First-principles data

rev-vdW-DF2 predicts that the formation of RhCl(CO)* and CO* from RhCl(CO)2* on rhodium (211) precovered with NH at an areal density of 7.5 × 10¹⁴ cm⁻² (1.07 nm² cell) (remark: this method missed its lab check on clean surfaces' barriers; the layer rearranges into a higher form than its reference, and a lower one may exist; an adsorbed state may be short-lived) has an energy barrier for the surface reaction from the adsorbed initial state of 0.16 eV. r2SCAN+rVV10//rev-vdW-DF2 predicts that CH3OH* → CH3O* + H* on Mo(110) precovered with 4.5 N(CH3)2/nm² (1.12 nm² cell) (remark: the same calculation in rev-vdW-DF2 missed its lab check on clean surfaces' barriers; the layer rearranges into a higher form than its reference, and a lower one may exist) has an energy barrier for the surface reaction from the adsorbed initial state of 0.21 eV and a reverse barrier height, E_b,rev, from products at infinite separation on the surface of 2.07 eV. optB88-vdW//rev-vdW-DF2 gives the bond-breaking step CH3OH* → CH3* + OH* on Ru(10-15) with a pre-adsorbed PhEt layer of 1.8 nm⁻² (1.69 nm² cell, PhEt: ethylbenzene) (remark: the same calculation in rev-vdW-DF2 missed its lab check on clean surfaces' barriers; only an estimate, as no saddle converged) an energy barrier for the surface reaction from the adsorbed initial state of 1.48 eV, a reverse barrier height, E_b,rev, from products at infinite separation on the surface of 2.72 eV and an E_TS relative to the gas-phase reactant of 0.77 eV.